[DFT (r2SCAN)] amorphous InGaZnO_x (In/Ga/Zn molar ratio 5/1/6), In atom (bonded to 6 O; 3.76 Å from the defect) at an O vacancy (charge 0; the missing O was bonded to 1 In and 3 Zn; nearest metals In at 1.8 Å, Zn at 1.9 Å, Zn at 2.1 Å, Zn at 2.7 Å and Zn at 3.7 Å) (remark: such values missed their lab check, which had only other elements; a learned potential made the glass): C_Q(¹¹⁵In) = 195 MHz, asymmetry parameter η of the electric field gradient tensor = 0.77
[r²SCAN on r²SCAN+rVV10 geometries] a-GeS2, one HCl molecule, at one cell's bottleneck, centred 2.34 Å from the nearest atom of the undisturbed glass, closest contact H to S 2.69 Å (remark: not checked against measurements; a learned potential made the glass; for the intact gas, which may also react with the glass; the top is approximate, as no saddle converged): permeation barrier (highest point on the lowest-barrier path through the glass, relative to the free gas) = 0.69 eV, percolation barrier for diffusion through the glass, measured from the deepest site = 0.92 eV
[r²SCAN+rVV10] pristine Ru(0001), C atom (bonded to 3 H and C) of intact adsorbed Si(nPr)(OMe)3, coverage 0.63 per nm²: shortest C–H bond length = 1.09 Å, C-H bond length (max) = 1.10 Å, d(C–C) = 1.52 Å, height h above the top non-H atom of the adsorbate-free slab = 3.6 Å
[r²SCAN with HSE06 band edges] InAl3As4 (space group P-43m), substitutional Cr impurity at the Al site, an ordered alloy (remark: less sure for a partly filled d or f shell; this method missed its lab check): ε(+1/0) − Ev = 0.38 eV, Ec − ε(+1/0) = 1.77 eV, ε(0/-1) − Ev = 1.20 eV, Ec − ε(0/-1) = 0.95 eV
[PBEsol ΔSCF on r²SCAN+rVV10 geometries] pristine Pt(111), surface Pt atom (bonded to 9 Pt, and to N of the adsorbate; 0.1 Å above the adsorbate-free surface's top heavy atom; one of 2 alike) beside the adsorbed product of the step Hf(NMe2)4 → Hf(NMe2)3* + NMe2*, coverage 0.94 per nm² (remark: its lab check passed, but had no case like this; the program warned about the relaxation's electronic state; the product may have lower forms): BE(Pt 4f7/2) relative to the Fermi edge with single-line experimental calibration = 71.35 eV, Pt 4f7/2 core-level shift with respect to the substrate line = 0.29 eV
[PBEsol ΔSCF on r²SCAN geometries] AlN, defect pair of a substitutional Y impurity at the Al site and an Al vacancy, charge -3, atom: Al with 4 N at 1.77 to 1.92 Å, 3.2 Å from the defect (remark: such values missed their lab check, which had only other elements): Al 2p core-level shift relative to the perfect crystal = -1.66 eV
[RPBE//r²SCAN+rVV10] α-quartz SiO2(10-10) with 7.6 vicinal silanols per nm², after adsorbing 6.1 HCl per nm², removal of one surface atom as SiCl4(g), 1.31 nm² cell (remark: not checked against measurements; an upper bound): removal energy at the easiest site found, with any ligands taken from the surface = 2.93 eV
[DFT (r2SCAN)] melt-quenched amorphous InGaZnO4 (quench rate 3 K/ps), Ga atom (bonded to 4 O; 3.19 Å from the defect) at an O vacancy holding one H (charge -1; as H on metal; the missing O was bonded to 1 In, 1 Ga and 1 Zn; nearest metals Ga at 1.6 Å, In at 1.9 Å, Zn at 1.9 Å, Ga at 3.2 Å and In at 3.5 Å) (remark: such values missed their lab check; a learned potential made the glass; metals trap two of the electrons, and in HSE06 such forms are almost never as stable as charge +1; includes a lasting rearrangement of the glass): gallium-71 quadrupolar coupling C_Q = 15.9 MHz, asymmetry parameter η of the electric field gradient tensor = 0.42
[PBEsol ΔSCF on HSE06 geometries] Hf0.5Zr0.5O2/SiO2 (IL)/Si(001), O atom (bonded to 2 Si at 1.63 Å with an angle of 169°; 4.6 Å from the defect's centre; 0.2 Å into the Si from the Si/SiO2 interface at the channel's lower face) at an O vacancy (charge 0; 2.3 Å into the amorphous SiO2 from the SiO2/Hf0.5Zr0.5O2 interface nearest the channel's lower face) in a stack (remark: atoms' shifts narrowly missed their lab check; one small model of the interface; includes a wider rearrangement of the stack; includes this model's interface dipole): EB(O 1s) − mean EB(O 1s, interior of defect-free a-SiO2 on the upper channel face) = -1.09 eV, initial-state part of the O 1s shift relative to the mean line inside the amorphous SiO2 on the channel's upper face without the defect = -0.08 eV, final-state (screening) part of the O 1s shift relative to the mean line inside the amorphous SiO2 on the channel's upper face without the defect = -1.01 eV
[G0W0@ωB97X-D3(BJ)//ωB97X-D3(BJ)] gaseous AuMe(N2), name: (dinitrogen)(methyl)gold (remark: not checked against measurements): BE of occupied level 1 (levels counted from the highest, degeneracies grouped) = 9.2 eV, BE of occupied level 2 (levels counted from the highest, degeneracies grouped) = 10.8 eV, BE of occupied level 3 (levels counted from the highest, degeneracies grouped) = 11.7 eV, BE of occupied level 4 (levels counted from the highest, degeneracies grouped) = 13.7 eV, BE of occupied level 5 (levels counted from the highest, degeneracies grouped) = 17.2 eV, BE of occupied level 6 (levels counted from the highest, degeneracies grouped) = 17.8 eV
[r²SCAN with a full core hole] amorphous InGaZnO_x (In/Ga/Zn molar ratio 1/3/6), O atom (neighbours Zn at 1.85 Å (which has 3 O), Ga at 1.96 Å (5 O), Zn at 1.98 Å (4 O), Zn at 2.10 Å (4 O); 3.27 Å from the defect) at an O vacancy (charge 0; the missing O was bonded to 4 Zn; nearest metals Zn at 1.6 Å, Zn at 1.8 Å, Zn at 1.9 Å, Zn at 2.6 Å and Ga at 3.5 Å), 1 eV broadening, energy scale calibrated to ZnO's measured peak (remark: not checked against measurements; a learned potential made the glass): oxygen K-edge photoabsorption cross section at peak 1 of 3 = 0.81 Mb, peak absorption cross section at the oxygen K edge (2nd peak out of 3) = 0.93 Mb, O K-edge XAS peak height (absolute cross section, 3rd of 3 peaks) = 0.58 Mb
[DFT (PBEsol)] polar o-HfO2 co-doped on the cation sublattice with Y (6.25%) and Mo (3.12%), stress-free, one quasi-random Hf29Y2MoO64 cell: direction-averaged clamped-strain static permittivity = 23.7, static dielectric constant along the long a axis at fixed strain = 20.9, ε22(0), electronic plus ionic, at fixed strain = 26.4, εc at fixed strain (static, polar axis) = 23.9
[HSE06 + one-dimensional multiphonon theory] GaN, defect pair of a substitutional Mn impurity at the Ga site and H in an interstitial position, net spin 4 μB at charge +1 and 5 μB at charge 0 (remark: from an extrapolated curve; such values missed their lab check badly, and real capture can be far faster): σp (direct multiphonon, 300 K, q = 0) = 5.8e-15 cm², σp (direct multiphonon, 150 K, q = 0) = 5.9e-15 cm², σp (direct multiphonon, 450 K, q = 0) = 6.4e-15 cm², direct multiphonon rate coefficient for hole capture at T = 300 K into the defect with initial charge q = 0 = 5.8e-08 cm³/s, activation energy of the hole capture cross section near 300 K for charge state 0 = 0.00 eV
[r²SCAN+rVV10] amorphous Y2Si2O7, reaction Si-O + NH3 → Si-NH2 + H-O of one molecule with one Si-O bond, at one 1.61 Å bond picked for a low transition state, with the attacked Si bonded to 4 O, and the leaving O to 1 Si and 2 Y at angles of 120° and 130° to the bond (remark: this method missed its lab check on reaction energies; a learned potential made the glass; other bonds change too; the search is unsure in glasses with a metal; the attacked bond doesn't fully break): ΔG of reaction at 25 °C, 1 bar per gas = 0.93 eV, ΔG of reaction at 400 °C, 1 bar per gas = 1.58 eV, ΔG of reaction at 900 °C, 1 bar per gas = 2.40 eV
[hybrid DFT (HSE06)] alpha-Al2O3, substitutional Ta impurity at the Al site, charge +1, spin 1/2, about C1 symmetry: net unpaired spin on all aluminum atoms combined = 0.03 electrons, net unpaired spin on all oxygen atoms combined = 0.25 electrons, net unpaired spin on all tantalum atoms combined = 0.72 electrons
[PBEsol on r²SCAN geometries] substitutional Mg on the Ir site in amorphous Ir45Ta55, mean over sites (remark: the same calculation in r2SCAN missed its lab check; a learned potential made the glass; only 1 site gave a value; sites were chosen for an easy hop of the host's atom): excess activation energy of vacancy-mediated hopping over Ir's own (hop barrier difference less vacancy binding) = -0.04 eV
[B3LYP-D4/C-PCM] first intermediate in the aqueous cleavage of the Si-O bond of Si(NH2)2(OH)-OSiH3 (a cluster model of silicon oxynitride) by HO2⁻ (keeping its O-O bond), 3 further explicit waters, etchant at 1 mol/L, associative path; at this point: adduct: d(Si–O) for the bond to the leaving group = 1.806 Å
[DFT (r2SCAN)] ScAl (space group Pm-3m), free-standing 1.32 nm diameter [100] nanowire, 24 atoms per repeat, as Al12Sc12 (remark: magnetic here, unlike the bulk, perhaps spuriously): highest atom-resolved magnetic moment = 0.19 μ_B, min. on-site moment μ_min (negative if antiparallel to μ_max) = -0.13 μ_B, signed sum of atomic magnetic moments in the 24-atom cell = 0.24 μ_B
[optB88-vdW//rev-vdW-DF2] atomic H adsorbed on Ni/Si-terminated NiSi(111) precovered with 2.6 H per nm², 1.16 nm² cell (remark: the same calculation in rev-vdW-DF2 missed its lab check on clean surfaces): E_form (ref. H2(g)) = -0.23 eV, E_ads − E_ads(clean surface), positive if weaker = 0.39 eV
[PBEsol ΔSCF on r²SCAN+rVV10 geometries] pristine monoclinic ZrO2(-111), C atom (bonded to 3 H and C; 2.3 Å above the adsorbate-free surface's top heavy atom) of intact adsorbed AlEt3, coverage 0.75 per nm² (remark: its lab check passed, but had no case like this): C 1s binding energy (referenced to the vacuum level of the adsorbate-free surface, calibrated to one measured line) = 289.21 eV
[binary-encounter-Bethe (BEB) theory on Hartree-Fock orbitals with an ωB97M-V threshold] gaseous V(SiMe3)Cl3, name: trichloro(trimethylsilyl)vanadium (remark: not checked against measurements): total ionization cross section at an incident electron energy of 10 eV = 0.134 Å², total ionization cross section at an incident electron energy of 12 eV = 0.361 Å², total ionization cross section at an incident electron energy of 15 eV = 2.29 Å², total ionization cross section at an incident electron energy of 20 eV = 7.83 Å², total ionization cross section at an incident electron energy of 30 eV = 15.5 Å², total ionization cross section at an incident electron energy of 50 eV = 21.9 Å²
[hybrid DFT (HSE06)] ferroelectric orthorhombic HfO2, defect pair of a substitutional C impurity at the O site and a substitutional N impurity at the O site, charge 0, spin 1/2, on the O site with 4 Hf at a mean 2.18 Å and the O site with 4 Hf at a mean 2.18 Å, about C1 symmetry, nucleus: Hf with 6 O at 2.02 to 2.22 Å and 1 N at 2.41 Å, 3.62 Å from the atom with the most spin (remark: the electron may be partly the host's own): net spin within the atom's Voronoi cell = 0.024 electrons, s-orbital spin population in the atom's PAW sphere = 0.001 electrons, Np↑ − Np↓ in the atom's PAW sphere = 0.001 electrons, integrated d spin density inside the atomic PAW sphere = 0.017 electrons
[hybrid DFT (HSE06)] 4H-SiC, defect pair of a substitutional Be impurity at the Si site and a substitutional Be impurity at the Si site, in its lowest form at each charge (remark: it may have changed its form; not checked against measurements): CTL (0/-1) referenced to the valence band edge, -2% in-plane biaxial strain on (001) = 0.361 eV, CTL (0/-1) referenced to the valence band edge, +2% in-plane biaxial strain on (001) = 0.208 eV
[PBEsol ΔSCF on r²SCAN+rVV10 geometries] CoSi2(111) without adsorbates, its outer trilayer consisting of one Co plane between two Si planes, Mo atom (bonded to 6 F) of intact adsorbed MoF6, coverage 0.91 per nm² (remark: not checked against measurements; partly dissociated, with a bond stretched by over 18%; at best metastable, as a reacted form is lower; about the mean of a spin-split line; less sure for a transition metal in a compound): work-function-corrected Mo 3d5/2 binding energy shift vs. Mo with 6 bonded F neighbours in MoF6 vapour (Φ of the adsorbate-free surface added) = -8.41 eV
[DFT (r2SCAN)] Sb interstitial in a-Ir45Ta55, relaxed from the largest voids, mean over sites (remark: not checked against measurements; a learned potential made the glass): E_sol (ref. bulk Sb) = 0.97 eV, solution energy at the easiest hop's saddle against bulk Sb = 2.58 eV
[r²SCAN+rVV10] Pca2₁ HfO2:C (3.12% anion-site substitution, 3.12% of O sites vacant for charge compensation), stress-free, Hf32C2O60 cell: unit-cell volume per cation site = 33.07 Å³, mean polar shift of the anions from ideal fluorite positions = 0.281 Å
[r²SCAN+rVV10//rev-vdW-DF2] surface reaction SiH3N(CH3)2* → SiH2N(CH3)2* + H* on silicon-terminated tetragonal MoSi2(112) precovered with 8.1 CO/nm², 1.24 nm² cell (remark: the same calculation in rev-vdW-DF2 missed its lab check on clean surfaces' barriers; the surface itself rearranges; the layer rearranges into a lower form than its reference; the layer has a lower arrangement that the search missed; counts from the reactant's rearranged layer; the top may be too high, as its layer is in a higher form than the reactant's; may include a further rebuilding of the surface; only an estimate, as no saddle converged): barrier height from the adsorbed reactant to the transition state = 1.07 eV
[r²SCAN on r²SCAN+rVV10 geometries] Si(111), with one F on each top Si atom, B atom (in BCl2; bonded to 2 Cl, and to F of the surface) of reacted BCl3 (split into BCl2F (with F from the slab, with no bond to the surface) and Cl (on Si)), coverage 0.87 per nm² (remark: an idealized termination; other products may be lower): Q_Bader of B (ground state) = 2.21 e, final-state Bader charge of B, including the core-hole charge = 1.24 e, increase in the adsorbate's Bader electron population with the core hole (an overestimate of the charge transfer) = 0.34
[DFT (r2SCAN)] B diffusion along the Σ5 (310)[001] symmetric tilt grain boundary in fcc Rh (remark: this method missed its lab check): ΔE for moving the solute from its most stable bulk Rh site to the segregation site (negative = downhill) = -1.08 eV
[RPBE ΔSCF on r²SCAN+rVV10 geometries] pristine Al(111), C atom (bonded to 2 H, O and C; one of 4 alike) of intact adsorbed Si(OEt)4, coverage 0.91 per nm² (remark: its lab check passed, but had no case like this; the hole is probably overscreened in this small cell): BE(C 1s) relative to the Fermi edge with single-line experimental calibration = 287.50 eV
[DFT (r2SCAN)] additional He atom in a-Ti35Al15N50, mean over cells (remark: not checked against measurements; leaves out a cell with no converged saddle; a learned potential made the glass): zero-point correction to the activation energy of permeation (from He gas) = 0.09 eV
[rev-vdW-DF2//r²SCAN+rVV10] bare W(110) surface, etch step CH3F(g) → CH3 (on 3 W) + F (on 1 W) (CH3F breaking its C-F bond), 1.13 nm² cell (remark: not checked against measurements; its electronic state is in doubt): adsorption energy of the unreacted molecule (negative = exothermic) = -0.33 eV